Simulation summary

- NiPt2Ta (space group I4/mmm): hybrid DFT (HSE06) volume per atom 14.4 Å³/atom
- Ga2CoFe5 (space group Pbam), uniaxial strain ε = -1.5% along [100]: GAM magnetic moment per atom 1.77 Bohr magnetons per atom